Calculated properties

Task: estimate the GGA-PBE result for CoNiSi4 in P4/mmm (+0.5% biaxial strain in the (001) plane).
Answer: lattice strain Δd/d0 of the (001) planes -0.578 %

Q: What does GGA-PBEsol give for tetragonal Al1 La2 Ni1 O6 in P4/mmm (under biaxial strain of +0.5% in the (001) plane)?
A: The lattice strain Δd/d0 of the (001) planes is -0.314 %.

Task: estimate the GGA-PBEsol result for chalcopyrite copper indium diselenide (under biaxial strain of +0.5% in the (001) plane).
Answer: lattice strain Δd/d0 of the (001) planes -0.683 %

Task: estimate the r²SCAN result for tetragonal O4 Ta1 Ti1 in P4̄2₁m (under biaxial strain of -2.25% in the (001) plane).
Answer: lattice strain Δd/d0 of the (001) planes 2.260 %

Task: estimate the GGA-PBE result for tetragonal Co1 Ni3 Si8 in P4/mmm (under biaxial strain of +1% in the (001) plane).
Answer: lattice strain Δd/d0 of the (001) planes -1.196 %

Task: estimate the GGA-PBEsol result for Ba2AlTaO6 in P4/mmm (-2% biaxial strain in the (001) plane).
Answer: lattice strain Δd/d0 of the (001) planes 1.970 %

Q: What does GGA-PBEsol give for tetragonal Ag2 Ni1 Sn1 in P4/nmm (under biaxial strain of -3% in the (001) plane)?
A: The lattice strain Δd/d0 of the (001) planes is 5.530 %.

Q: What does GGA-PBEsol give for tetragonal CdFe₂O₄ (cadmium ferrite) in I4₁/amd (under biaxial strain of +2% in the (001) plane)?
A: The lattice strain Δd/d0 of the (001) planes is -2.779 %.

Task: estimate the GGA-PBE result for α-cristobalite silica in P4₁2₁2 (under biaxial strain of -1.2% in the (001) plane).
Answer: lattice strain Δd/d0 of the (001) planes -0.249 %

Q: What does GGA-PBE give for tetragonal C1 In2 O1 in P4/mmm (under biaxial strain of -1% in the (001) plane)?
A: The lattice strain Δd/d0 of the (001) planes is 0.781 %.

Task: estimate the GGA-PBE result for tetragonal ordered Hf₀.₅Zr₀.₅O₂ in P4̄m2 (under biaxial strain of -0.8% in the (001) plane).
Answer: lattice strain Δd/d0 of the (001) planes 0.354 %

Task: estimate the GGA-PBE result for chalcopyrite copper gallium telluride in I4̄2d (under biaxial strain of -1.6% in the (001) plane).
Answer: lattice strain Δd/d0 of the (001) planes 1.675 %

Task: estimate the GGA-PBE result for tetragonal ordered Hf₀.₅Ti₀.₅O₂ in I4̄m2 (under biaxial strain of +1.5% in the (001) plane).
Answer: lattice strain Δd/d0 of the (001) planes -1.853 %

Q: What does GGA-PBEsol give for tetragonal Ba1 Nb1 O6 Sr1 Ti1 in P4mm (under biaxial strain of +1.2% in the (001) plane)?
A: The lattice strain Δd/d0 of the (001) planes is -0.659 %.

Q: What does GGA-PBEsol give for tetragonal ordered Ge₀.₅Si₀.₅O₂ in I4₁md (under biaxial strain of +1% in the (001) plane)?
A: The lattice strain Δd/d0 of the (001) planes is -0.541 %.

Task: estimate the PBE+D3(BJ) result for alpha-tin monoxide in P4/nmm (under biaxial strain of -1.6% in the (001) plane).
Answer: lattice strain Δd/d0 of the (001) planes 1.034 %